First-principles data

[transition-state theory on rev-vdW-DF2//r2SCAN+rVV10] amorphous SiO2 surface with an OH density of 4.1 nm⁻², reaction O-H* + MoCl5 → O-MoCl4* + HCl at a full inhibitor layer of 1,3-dimethylimidazol-2-ylidene (bound by IMe + H* → C5H9N2*; 0.7 per nm²), 1.45 nm² surface unit cell, gas-phase pressure of 10 Pa (remark: not checked against measurements; one patch of a glass that a learned potential made; the slab has a lower form; with estimated vibrations): log10(r_net / s⁻¹) per site at 250 °C, competing reactions neglected = -3.8, log10(r_net / s⁻¹) per site at 400 °C, competing reactions neglected = -0.2, log10(r_net / s⁻¹) per site at 550 °C, competing reactions neglected = 0.3
[DFT-r2SCAN] In-alloyed layered hexagonal AlN (buckling fixed at zero) with an overall In cation fraction of 8.33% and layer-by-layer dopant filling of contiguous basal planes, unstrained Al44In4N48 supercell (remark: not checked against measurements): total energy relative to the wurtzite structure = 282.8 meV per formula unit